At the r2SCAN level, trigonal LiOsWO6 (space group P-31c, No. 163) shows a largest local moment of 1.10 Bohr magnetons, a saturation magnetisation μ_0M_s of 0.00 T and an energy advantage of parallel spin alignment over the best alternative arrangement of -190.8 meV per magnetic atom.

At the r2SCAN+rVV10 level, orthorhombic RbFeTe2 (space group F222, No. 22) shows a largest local moment of 3.38 Bohr magnetons, a saturation magnetisation μ_0M_s of 0.00 T and an energy advantage of parallel spin alignment over the best alternative arrangement of -325.4 meV per magnetic atom.

According to r2SCAN+U, monoclinic Mn2MoF7 (space group C2, No. 5) has a largest local moment of 4.17 Bohr magnetons, a saturation magnetisation μ_0M_s of 0.00 T and an energy advantage of parallel spin alignment over the best alternative arrangement of -30 meV per magnetic atom.

At the r2SCAN+U level, orthorhombic ZnGaCrO4 (space group Imma, No. 74) shows a largest local moment of 2.45 Bohr magnetons, a saturation magnetisation μ_0M_s of 0.00 T and an energy advantage of parallel spin alignment over the best alternative arrangement of -10 meV per magnetic atom.

At the r2SCAN level, rhombohedral TaMoCo3Si (space group R3m, No. 160) shows a largest local moment of 0.90 Bohr magnetons, a saturation magnetisation μ_0M_s of 0.24 T, an absolute DOS spin polarization at EF of 17 % and an energy advantage of parallel spin alignment over the best alternative arrangement of -2.7 meV per magnetic atom.

According to r2SCAN, orthorhombic Th2Rh3Si5 (space group Ibam, No. 72) (remark: the magnetic order is undecided) has a largest local moment of 0.07 Bohr magnetons, a saturation magnetisation μ_0M_s of 0.01 T, an absolute DOS spin polarization at EF of 12 % and an energy advantage of parallel spin alignment over the best alternative arrangement of 0.0 meV per magnetic atom.

According to r2SCAN+U, monoclinic Ba3Ni2TaO9 (space group Cm, No. 8) (remark: the magnetic order is undecided) has a largest local moment of 1.00 Bohr magnetons, a saturation magnetisation μ_0M_s of 0.06 T and an energy advantage of parallel spin alignment over the best alternative arrangement of 0.0 meV per magnetic atom.

At the r2SCAN+U level, monoclinic Li3Fe2V3O8 (space group C2/m, No. 12) (remark: the magnetic order is undecided) shows a largest local moment of 3.45 Bohr magnetons, a saturation magnetisation μ_0M_s of 0.47 T and an energy advantage of parallel spin alignment over the best alternative arrangement of -45 meV per magnetic atom.

Experiment gives Fe3Pt (Cu3Au (L1_2) type, ordered, Pm-3m) a saturation moment per atom of 2.2 μB (extrapolated to 0 K, magnetization). Experiment gives Fe3Pt (ordered fcc, Pm-3m) an ordered moment of 2.7 μB (for Fe). According to PBE, Fe3Pt (space group Pm-3n) has a largest local moment of 2.77 Bohr magnetons, a saturation magnetisation μ_0M_s of 1.92 T, an absolute DOS spin polarization at EF of 68 % and an energy advantage of parallel spin alignment over the best alternative arrangement of 145 meV per magnetic atom.

At the r2SCAN level, orthorhombic EuPt5H4 (space group Cmmm, No. 65) (remark: the magnetic order is undecided) shows a largest local moment of 6.68 Bohr magnetons, a saturation magnetisation μ_0M_s of 0.64 T, an absolute DOS spin polarization at EF of 19 % and an energy advantage of parallel spin alignment over the best alternative arrangement of 1 meV per magnetic atom.

According to r2SCAN, tetragonal ScFe2H4 (space group I41/a, No. 88) has a largest local moment of 2.52 Bohr magnetons, a saturation magnetisation μ_0M_s of 1.16 T, an absolute DOS spin polarization at EF of 40 % and an energy advantage of parallel spin alignment over the best alternative arrangement of 161 meV per magnetic atom.

According to r2SCAN, orthorhombic GdNi2Si (space group Cmcm, No. 63) (remark: the magnetic order is undecided) has a largest local moment of 7.07 Bohr magnetons, a saturation magnetisation μ_0M_s of 1.34 T, an absolute DOS spin polarization at EF of 11 % and an energy advantage of parallel spin alignment over the best alternative arrangement of 0.0 meV per magnetic atom.